Computed values

single W adatom on α-cristobalite SiO2(101) with 4.9 Si-H per nm², unreacted with the surface | DFT (PBEsol) (remark: the same calculation in r2SCAN+rVV10 missed its lab check; rests on an intact structure that is metastable against reacting with the surface) | energy required to remove the adatom from the surface to vacuum as a free atom: 0.50 eV
a-In-Ga-O (cation ratio In:Ga = 3:1), O atom (of a hydroxyl; neighbours In at 2.19 Å (which has 5 O), In at 2.21 Å (6 O); H at 0.972 Å; 0.97 Å from the defect) at interstitial H (charge +1; as a hydroxyl; nearest metals In at 2.4 Å, In at 2.6 Å, Ga at 2.8 Å, In at 2.8 Å and In at 3.0 Å) | HSE06 ΔSCF on r²SCAN geometries (remark: a learned potential made the glass; includes a lasting rearrangement of the glass; without the cell's charged background, about 0.2 eV higher per unit of positive charge) | O 1s core-level binding energy shift relative to the O average in the defect-free film: 1.31 eV
wurtzite BeO (P63mc), Li on Be's site next to a vacancy of O, charge +1, atom: Be with 3 O at 1.54 to 1.55 Å, 2.1 Å from the defect | r²SCAN ΔSCF (remark: such values missed their lab check, which had only other elements; functionals differ on Be's initial-state shifts) | Be 1s BE shift due to initial-state effects, relative to the perfect lattice: 1.13 eV | core-hole screening component of the beryllium 1s XPS chemical shift vs. the defect-free crystal: 0.22 eV
corundum-type Ga₂O₃, F interstitial (Fᵢ), -1 charge state, 1 × 10²⁰ defects per cm³, excluding scattering by free carriers, isotropic average | HSE06 (partly with r²SCAN force constants) + T-matrix and Boltzmann transport (remark: the same calculation in r2SCAN missed its lab check on dopants that give free carriers; the defect's scattering is probably a little low) | κL (300 K, massless defect, IFC perturbation only): 13.8 W/(m K)
amorphous InGaZnO_x (In/Ga/Zn molar ratio 1/1/2), O atom (bonded to 1 In, 1 Ga and 2 Zn; 3.06 Å from the defect) at an O vacancy (charge 0; the missing O was bonded to 2 In, 1 Ga and 1 Zn; nearest metals Ga at 1.6 Å, In at 1.9 Å, Zn at 2.3 Å, In at 2.7 Å and Ga at 3.0 Å) | HSE06 on r²SCAN geometries (remark: such values missed their lab check; a learned potential made the glass; includes a lasting rearrangement of the glass) | electric quadrupole coupling constant C_Q of the O-17 nucleus: 3.23 MHz
dissociation of adsorbed AlH₃(N(CH₃)₃) into adsorbed AlH₃ and adsorbed N(CH₃)₃ on Rh(111) with 9.9 F nm⁻² preadsorbed, A = 1.01 nm² | harmonic transition-state theory on optB88-vdW//rev-vdW-DF2 (remark: the same calculation in rev-vdW-DF2 missed its lab check on clean surfaces' barriers; any barrier to entering the layer is left out; may be too fast, as any rise to the separated fragments isn't counted) | log10 of the reactive sticking coefficient at 300 °C, neglecting site blocking by the layer: 0.0
Si0.5Ge0.5(100)-(2×1), with one F on each dimer atom, etch step F(g) → F (on the site's own Ge), with the surface's Ge-Si and Ge-F parted, and Si-F formed (the first reaction of F• near the Ge-Si back bond of (*Si)GeF3; once the site has reacted with 2 F2), at a site where one Ge atom starts bonded to F at 1.70, F at 1.75, F at 1.75, F at 2.28, Si at 2.37 Å, 1.22 nm² cell | r²SCAN+rVV10 (remark: one random arrangement of the alloy) | difference in zero-point vibrational energy between the product and the separated reactants: 0.06 eV
wurtzite ZnO (P6₃mc), complex formed by substitutional N on the O site and a Zn interstitial (N_O–Znᵢ), charge state +1, C1 symmetry | r2SCAN meta-GGA | mean separation of the defect's nitrogen atom from 3 neighbouring zinc atoms: 1.957 Å | total spin magnetic moment: 0 μ_B
thermal ALD growth of Ti₅Si₃ on Si,Ti-terminated Ti₅Si₃ (0001) with Ti(N(CH₃)₂)4 as the first reactant and SiH₂Cl₂ as the second, doses: 10 Pa for 2 s then 100 Pa for 10 s, with 5 s purges | a mean-field microkinetic model on rev-vdW-DF2 (worse than guessing on published processes) (remark: this model missed its lab check; the model has no sink for the precursor's carbon, so any that stays limits growth; some by-products' volatility is assumed; etching; that may be false, as this functional puts deposition too far uphill) | net Si deposition per ALD cycle at 200 °C: -0.12 atoms/nm² | net Ti deposition per ALD cycle at 200 °C: -0.21 atoms/nm²
oxygen-vacancy–sulfur complex near the interface of an amorphous Al₂O₃ film on amorphous InGaZnO₄, 0.4 angstroms inside the Al₂O₃ (amorphous) from interface 2 | HISS (remark: one site in one model; includes a wider rearrangement of the stack; a lower state of another sort isn't counted; an unsure charge correction; a lower structure may be missing; not checked against measurements) | Eb(S) at EF = EC of a-InGaZnO₄ (vs. free S atom, Eb > 0 means bound): 3.54 eV
ferroelectric orthorhombic HfO₂, complex formed by an O interstitial and an O interstitial (Oᵢ–Oᵢ), charge -4, at a 3-fold site of O, C1 symmetry, local vibrational mode: the only one found about its light atoms | r2SCAN meta-GGA (remark: its lab check passed, but had no case like this; may lie within the host's longitudinal optical band) | ω_harm: 823 cm-1 | harmonic mode frequency ω (¹⁸O/¹⁸O defect instead of ¹⁶O/¹⁶O): 816 cm-1
a-Ga-Zn-O (cation ratio Ga:Zn = 2:1), Zn atom (with a share of the trapped electrons; neighbours O at 1.90, 2.01 and 2.46 Å; nearest metal Ga at 2.36 Å; 2.55 Å from the defect) at interstitial H (charge -1; as a hydroxyl; nearest metals Ga at 2.4 Å, Zn at 2.5 Å, Zn at 2.6 Å, Zn at 2.6 Å and Ga at 2.7 Å) | HSE06 ΔSCF on r²SCAN geometries (remark: not checked against measurements; a learned potential made the glass; metals trap two of the electrons; includes a lasting rearrangement of the glass; without the cell's charged background, about 0.2 eV higher per unit of positive charge) | Zn 2p core-level binding energy shift relative to the Zn average in the defect-free film: -0.09 eV
an extra Mo atom in amorphous sp²-bonded BN, mean over cells' lowest sites | PBEsol on r²SCAN geometries (remark: not checked against measurements; the glass is a bond-switching model; an electronic state is unsure; this method may prefer other sites) | (+1/0) donor level above the valence band: 1.02 eV
Si-site vacancy close to the SiO₂/Si₀.₂₅Ge₀.₇₅(001) interface with relaxed Si₀.₂₅Ge₀.₇₅, 1.0 Å into the Si0.25Ge0.75 from interface 1, at a site bonded to 1 Ge + 1 O + 2 Si | TASK (remark: one site in one model; a nearby site is lower; a lower state of another sort isn't counted; includes a wider rearrangement of the stack; its rebonding leaves an atom further out short of a bond; not converged with the cell's size; the same calculation in HSE06 missed its lab check) | U_eff = E(q+1) + E(q−1) − 2E(q) at q = -1: 0.56 eV
Pd₂Si (palladium silicide) (P-62m), In diffusing by the vacancy mechanism, substituting for Pd, as a complex with a vacant Pd site | optB86b-vdW on r²SCAN geometries (remark: not checked against measurements; the host rearranges differently round the pair and the lone vacancy) | binding energy of the solute–vacancy pair (positive values mean binding): 0.24 eV
the reaction NiH(tmeda)Cl* + H* → Ni(tmeda)Cl* + H2* on Al-terminated NiAl(100), tmeda: tetramethylethylenediamine | RPBE//rev-vdW-DF2 (remark: the saddle has no imaginary mode on a rigid slab) | activation barrier from reactants adsorbed at infinite separation: 1.58 eV
the third transition state in the aqueous oxidation of the Si-Sn bond of SiF3-SnH3 (a cluster model of SiGeSn) by H2O2, 3 further explicit waters, etchant at 1 mol/L, multistep oxidation; at this point: Sn-O forms, Si-Sn breaks, O-O breaks and H transfer | ωB97M-V/SMD//B3LYP-D4 | Si–Sn(leaving group) Wiberg bond index: 0.68 | charge of the central Si in Knizia's intrinsic atomic orbital scheme: 1.68 e | IAO partial charge of the leaving tin atom: 0.34 e
β-Si₃N₄, complex formed by substitutional Al on the Si site and substitutional Mg on the Si site (Al_Si–Mg_Si), minimum-energy configuration at every charge state | DD-r²SCAN (remark: the pair may not be bound; the supercell may bias an open shell's anisotropy; not checked against measurements) | lowest eigenvalue of the elastic dipole tensor in charge state -2, with the Fermi level at the VBM (positive for lattice expansion): 18.6 eV | middle eigenvalue of the elastic dipole tensor, charge state -2, EF at the valence band maximum (positive for lattice expansion): 27.0 eV | largest eigenvalue of the defect force-dipole tensor at charge -2, with the Fermi level at the valence band edge (positive when the defect expands the lattice): 27.7 eV
the aqueous cleavage of the Hf-O bond of Hf(OH)3-OHf(OH)3 (a cluster model of HfO2) by H2PO4⁻, 3 further explicit waters, etchant at 1 mol/L, a path on which the metal first binds the new group | PBE0-D3(BJ)/SMD//B3LYP-D4 (remark: this method missed its lab check; the metal has fewer neighbors than in many solids, so may react far more easily than its film; the metal may hold too few waters; ωB97M-V's barriers on metals are below measured ones; forms with a further bridge, which can be much lower, were left out) | Gibbs energy of activation at 25 °C taken as the largest increase from the reactants or any preceding minimum: 37.9 kJ/mol | log10 of the pseudo-first-order Eyring rate constant per bond in s⁻¹ at 25 °C and 1 mol/L etchant: 6.2
the aqueous cleavage of the Si-Si bond of Si(SiH3)F2-SiH3 (a cluster model of silicon) by F⁻, 2 further explicit waters, etchant at 1 mol/L, associative path | ωB97M-V/SMD//B3LYP-D4 (remark: this method missed its lab check) | electronic energy of the reactant complex relative to the isolated reactants: -36.6 kJ/mol | electronic energy of TS1 (Si–F bond formation) relative to the isolated reactants: -31.2 kJ/mol | electronic energy of INT1 (adduct) relative to the isolated reactants: -88.7 kJ/mol | electronic energy of the second transition state relative to the separated reactants (Si-O forms and Si-Si breaks): -28.2 kJ/mol | relative electronic energy of the second intermediate (bond cleaved, new group at the center, separated reactants set to zero): -34.7 kJ/mol | electronic energy change from the separate reactants to transition state 3 (2 hydrogen transfers): -23.3 kJ/mol
α-Al2O3 (R-3c), Cl on O's site next to Mg on Al's site, in its lowest form at each charge | r2SCAN meta-GGA (remark: not checked against measurements) | lowest eigenvalue of the elastic dipole tensor in charge state 0 (positive for lattice expansion): 16.5 eV | middle principal value of the elastic dipole tensor Pij at q = 0 (positive = expands the crystal): 24.6 eV | P1 in the 0 charge state (elastic dipole principal values ordered P1 ≥ P2 ≥ P3, positive for dilatation of the crystal): 31.8 eV
bare TiN(100) modified by 3:1 Cl-for-N replacement (2.8/nm²), recoil ejection of Cl from the surface, T = 0 K, cell area A = 0.71 nm², outward recoil ⊥ surface, Cl bound to 3 substrate Ti atoms, height −1.02 Å relative to the topmost atom | r²SCAN molecular dynamics (remark: not checked against measurements; the fragment may still share charge with the slab where its flight was stopped; from the kinematics of one elastic head-on hit from behind, so not a sputtering threshold) | minimum incident He ion energy to reach the recoil threshold: 14.0 eV | minimum incident Ne ion energy to reach the recoil threshold: 5.50 eV | minimum incident Ar ion energy to reach the recoil threshold: 5.11 eV | minimum incident Kr ion energy to reach the recoil threshold: 6.09 eV | minimum incident Xe ion energy to reach the recoil threshold: 7.60 eV | incident e⁻ energy at the onset of ejection by direct momentum transfer: 76.5 keV
Al(CH3)2 adsorbed on Al-terminated γ-TiAl(110) precovered with 4.4 N(CH3)2 per nm², A = 1.37 nm² | rev-vdW-DF2 (remark: this method missed its lab check on clean surfaces; the layer rearranges into a higher form than its reference, and a lower one may exist) | formation energy w.r.t. Al(s) + CH₄(g) + H₂(g): 0.87 eV
amorphous InGaZnO_x (In/Ga/Zn molar ratio 1/1/4), O atom (bonded to 2 In and 2 Zn; 2.77 Å from the defect) at an O vacancy holding two H (charge 0; as two H on metals; the missing O was bonded to 2 In and 2 Zn; nearest metals In at 2.0 Å, Zn at 2.1 Å, Zn at 2.2 Å, In at 2.9 Å and Ga at 3.1 Å) | r2SCAN meta-GGA (remark: such values missed their lab check; a learned potential made the glass) | electric quadrupole coupling constant C_Q of the O-17 nucleus: 2.74 MHz | quadrupolar asymmetry: 0.36